DFT results

r2SCAN+U+rVV10 gives RbCaCrCl6 in P-31c an average Bader volume per Rb atom of 28.6 Å^3, an average Bader volume per Ca atom of 13.2 Å^3, an average Bader volume per Cr atom of 9.2 Å^3 and an average Bader volume per Cl atom of 33.1 Å^3. r2SCAN+rVV10 gives La₃MgO in Imm2, No. 44 an average Bader volume per La atom of 31.7 Å^3, an average Bader volume per Mg atom of 34.9 Å^3 and an average Bader volume per O atom of 13.5 Å^3. r2SCAN+rVV10 gives C₄H₆CuN₃ in I4̄2d, No. 122 an average Bader volume per Cu atom of 17.2 Å^3, an average Bader volume per C atom of 8.0 Å^3, an average Bader volume per N atom of 12.5 Å^3 and an average Bader volume per H atom of 5.9 Å^3. r2SCAN+rVV10 predicts that C₁₀H₁₃NO₃ in P1̄, No. 2 has an average Bader volume per C atom of 8.6 Å^3, an average Bader volume per H atom of 6.3 Å^3, an average Bader volume per O atom of 16.3 Å^3 and an average Bader volume per N atom of 13.0 Å^3. r2SCAN+U gives La₃CeCu₂O₈ in P4mm, No. 99 an average Bader volume per La atom of 17.7 Å^3, an average Bader volume per Ce atom of 15.8 Å^3, an average Bader volume per Cu atom of 12.7 Å^3 and an average Bader volume per O atom of 12.7 Å^3. r2SCAN+rVV10 predicts that LaAg₃Se₃ in R3̄, No. 148 has an average Bader volume per Ag atom of 20.8 Å^3, an average Bader volume per La atom of 21.4 Å^3 and an average Bader volume per Se atom of 29.3 Å^3. r2SCAN gives La₂Zr₂O₅S₂ in I4/mmm, No. 139 an average Bader volume per La atom of 18.4 Å^3, an average Bader volume per Zr atom of 11.1 Å^3, an average Bader volume per O atom of 16.5 Å^3 and an average Bader volume per S atom of 25.7 Å^3. r2SCAN gives Sc₃MgIn₄ in I4/mmm, No. 139 an average Bader volume per Sc atom of 13.8 Å^3, an average Bader volume per Mg atom of 7.5 Å^3 and an average Bader volume per In atom of 32.0 Å^3.